1. amorphous indium gallium oxide with an atomic In:Ga ratio of 3:1, Ga atom (bonded to 5 O; 3.11 Å from the defect) at an O vacancy holding one H (charge +1; as H on metal; the missing O was bonded to 3 In and 1 Ga; nearest metals Ga at 1.7 Å, In at 2.2 Å, In at 2.5 Å, Ga at 3.3 Å and In at 3.4 Å): DFT-r2SCAN (remark: not checked against measurements; a learned potential made the glass; without the cell's charged background, about 0.2 eV higher per unit of positive charge; with the core hole its sign may differ) ΔE_B(Ga 1s, initial state) with respect to the pristine-film Ga average 0.19 eV, initial-state Ga 1s core-level binding energy shift relative to the same atom in the defect-free structure -0.01 eV
2. hydroxylated α-cristobalite SiO2(101) (single silanols, 4.9 OH/nm²), band of the antisymmetric deformation of CH3 bonded to Ga (4 modes per cell) at the reacting site after the step O-H* + GaMe3 → O-GaMe2* + CH4, 1.6 nm² per periodic cell: r2SCAN+rVV10 (remark: such values missed their lab check in r2SCAN+rVV10; the product may have lower forms) harmonic band position averaged over modes with intensities as weights 1448 1/cm, harmonic frequency of the deuterated isotopologue (D replacing H) 1046 1/cm
3. Ga+Nb co-substituted ZrO2 with the tetragonal P42/nmc structure (cation-site fractions: 6.25% Ga, 6.25% Nb), cell and ions relaxed to zero stress, single Zr28Ga2Nb2O64 SQS cell: r2SCAN+rVV10 (remark: not checked against measurements; the cell is held, and may deform if free) average high-frequency dielectric constant ε_∞ 5.11
4. a-InGaZnO (In:Ga:Zn = 5:1:3), O atom (bonded to 2 In and 1 Zn at 1.97 to 2.07 Å), quenched, defect-free, sample ID 4: r2SCAN with semicore states (remark: such values missed their lab check; a learned potential made the glass) nuclear quadrupole coupling constant C_Q of ¹⁷O 5.03 MHz
5. C (Fd-3m), S on C's site, charge +2, no free-carrier scattering: PBEsol (partly with r2SCAN force constants) + T-matrix and Boltzmann transport (remark: the same calculation in r2SCAN missed its lab check on dopants that give free carriers; from a small supercell, whose images affect the defect strongly) defect concentration for a 10% reduction in lattice thermal conductivity at room temperature 3.2e+18 cm⁻³, defect concentration for a 50% reduction in lattice thermal conductivity at room temperature 5.9e+19 cm⁻³
6. the gas-phase dissociative ionization e⁻ + MoCl(CO) → Mo(CO)⁺ + Cl + 2 e⁻: B2GP-PLYP-D3(BJ)//ωB97X-D3(BJ) (remark: not checked against measurements) 0 K thermochemical limit for the reaction 11.10 eV
7. Bi substituted at the W position in non-crystalline WN, average over sites: DFT-r2SCAN (remark: not checked against measurements; a learned potential made the glass; only 1 site gave a value; sites were chosen for an easy hop of the host's atom) migration barrier into a neighboring W vacancy 0.94 eV
8. amorphous In-Ga-Zn oxide (In:Ga:Zn = 1:1:2), O atom (bonded to 2 In and 1 Ga; 3.72 Å from the defect) at interstitial H (charge +1; as a hydroxyl; nearest metals Ga at 2.4 Å, Zn at 2.5 Å, Zn at 2.6 Å, Zn at 2.8 Å and Ga at 2.9 Å): DFT-r2SCAN (remark: such values missed their lab check; a learned potential made the glass; the sign means little, as η is near 1) nuclear quadrupole coupling constant C_Q of ¹⁷O 4.06 MHz, electric field gradient asymmetry parameter 1
9. RuOF4/HCHO thermal ALD process for Ru on Ru(0001), doses: 10 Pa for 2 s then 100 Pa for 10 s, with 5 s purges: a mean-field microkinetic model on optB88-vdW//rev-vdW-DF2 (worse than guessing on published processes) (remark: this model missed its lab check; depends on steps whose barriers are unknown; the window has gaps) top of the ALD temperature window over a 50 to 400 °C sweep 400 °C
10. subsurface interstitial O under the Ni-terminated δ-Ni2Si(100) surface, axes b < a < c, the most weakly bound atom of an adsorbed layer of 5.7 O atoms/nm² (3 per cell), with the others left on the surface, most stable site 2.15 to 4.3 Å deep: rev-vdW-DF2 lowest of the three vibrational frequencies of O (host atoms fixed) 148 1/cm, second lowest of the three O normal-mode frequencies in a rigid host 313 1/cm, largest of the three oxygen vibration frequencies in the rigid-lattice approximation 594 1/cm
11. Mo(110), with half a layer of O in threefold hollows (2×1), C atom (bonded to 2 H, C and S) of intact adsorbed EtSH, coverage 0.89 per nm²: r2SCAN ΔSCF on r2SCAN+rVV10 geometries (remark: not checked against measurements; at best metastable, as a reacted form is lower) core-level C 1s binding-energy shift (relative to C bonded to 2 H, C and S in gaseous EtSH, after adding the adsorbate-free surface's work function) -1.00 eV, initial-state part of the C 1s shift (relative to C bonded to 2 H, C and S in gaseous EtSH, after adding the adsorbate-free surface's work function) 1.63 eV, final-state (screening) part of the C 1s shift (relative to C bonded to 2 H, C and S in gaseous EtSH, after adding the adsorbate-free surface's work function) -2.63 eV
12. aqueous conversion of [FeF4(H2O)2]⁻ (octahedral, sextet) to [FeF4]⁻ (tetrahedral, sextet), balanced with H2O(l): PBE0-D3(BJ)/SMD//B3LYP-D4 with no outer waters (remark: not checked against measurements) standard Gibbs energy change at 25 °C -13.7 kJ mol⁻¹